Calculated properties

With RPBE, we obtain for interface diffusion of Cl along the Ir(111)‖3C-SiC(111) coincidence interface (Si-terminated 3C-SiC) (4:3 surface unit cells, twist angle 30°, in-plane strain in SiC of 1.9% and 1.9%) (remark: the same calculation in r2SCAN missed its lab check; an idealized interface) an energy of the substitutional Cl above the most stable state of Cl there of 0.50 eV and an energy of the pair of substitutional Cl and a vacancy on Ir sites above the most stable state of Cl there of 0.00 eV.

Calculations on the reaction Co(iPr-amd)2* → Co(iPr-amd)* + iPr-amd* on Si-terminated CoSi2(111) precovered with 0.7 iPr-amd per nm² (1.49 nm² cell, iPr-amd: N,N'-diisopropylacetamidinate) with harmonic transition-state theory on RPBE//rev-vdW-DF2 (remark: a lower path may have been missed; only an estimate, as no saddle converged; may be too fast, as any rise to the separated fragments isn't counted; may be bound too weakly, as this method favours another spin; the reactant is unbound in this method, so this means little) yield a log10 of the forward rate constant in s⁻¹ (200 °C) of -0.9, a log10 of the forward rate constant in s⁻¹ (300 °C) of 1.7 and a log10 of the forward rate constant in s⁻¹ (400 °C) of 3.6.